Calculated properties

[r2SCAN] SrHfZn4 (P6/mmm): abs. cross section per particle volume (small sphere in water, 400–700 nm) = 18 μm²/μm³, abs. cross section per particle volume (small sphere in water, 700–1350 nm) = 5.8 μm²/μm³
[r2SCAN+rVV10] tetragonal TlCdBr2Cl (P4/mmm): shortest Cd–Cl distance = 2.55 Å, shortest Cd–Br distance = 2.72 Å, shortest Tl–Br distance = 3.73 Å
[r2SCAN+U] rhombohedral MnHf(SO4)3 (R3c): theoretical band gap E_g = 4.42 eV
[HSE06] BaMoF6 (P-1): theoretical band gap E_g = 2.24 eV